DFT results

compound; symmetry; method; energy above the hull (EAH) [meV per atom]; ρ [g/cc]; E_form (SOC) [eV per atom]
Na2MnI2Br2; Cmmm; r2SCAN+U+rVV10; 14; 4.00; -1.368